Calculated properties

compound, system, functional, remark, "σ_ion (total, electron impact, 15 eV) [Å²]", "σ_ion (total, electron impact, 20 eV) [Å²]", "σ_ion (total, electron impact, 30 eV) [Å²]", "σ_ion (total, electron impact, 50 eV) [Å²]", "σ_ion (total, electron impact, 70 eV) [Å²]", "σ_ion (total, electron impact, 100 eV) [Å²]"
gaseous RhF4, name: rhodium tetrafluoride, binary-encounter-Bethe (BEB) theory on Hartree-Fock orbitals with an ωB97M-V threshold, not checked against measurements; Hartree-Fock's electronic state may differ from DFT's, 0.0362, 0.468, 2.57, 5.15, 6.35, 7.04